Al2CuAgTe4 (space group I-4, no. 82) by HSEsol -> average volume per atom 28.2 Å³ per atom
ScPrSrO4(110) surface (space group P2_12_12_1, no. 19) by r²SCAN -> surface energy γ 1.13 J/m²